Calculated properties

| Crystal | Space group | Case | Theory | Result |
|---|---|---|---|---|
| IrNiSi₂ | No. 31 | (001) in-plane biaxial strain of +3% | rSCAN | mean density of states in a window of roughly ±0.2 eV centred on EF 0.182 states/eV per atom |
| PdMoTe₄ | No. 164 | at 1.5 GPa | rev-vdW-DF2 | mean density of states in a window of roughly ±0.2 eV centred on EF 0.628 states/eV per atom |
| LaNi2Sn2 | I4/mmm | at 4 GPa | PBEsol | mean density of states in a window of roughly ±0.2 eV centred on EF 0.775 states/eV per atom |
| NbMo | No. 166 | - | PW91 | mean density of states in a window of roughly ±0.2 eV centred on EF 0.886 states/eV per atom |
| Sc₃LaN | No. 221 | - | WC | mean density of states in a window of roughly ±0.2 eV centred on EF 1.290 states/eV per atom |
| Ni2CuInSb | P3m1 | - | PBE | mean density of states in a window of roughly ±0.2 eV centred on EF 0.358 states/eV per atom |
| A15 Ti₃Ir | - | -2.4% strain along the [111] axis, no transverse cell relaxation | PBE | mean density of states in a window of roughly ±0.2 eV centred on EF 1.305 states/eV per atom; total energy per atom referenced to zero strain 4.682 meV atom⁻¹; applied uniaxial stress (σ > 0 for tension) -4.789 GPa |
| CuIr | No. 123 | - | PBEsol | mean density of states in a window of roughly ±0.2 eV centred on EF 1.494 states/eV per atom; average band velocity magnitude at EF 3.425 10⁵ m/s; GH 82.11 GPa; Hill-averaged Young's modulus 222.9 GPa; stiffness matrix element C11 405.1 GPa; stiffness matrix element C12 205.2 GPa |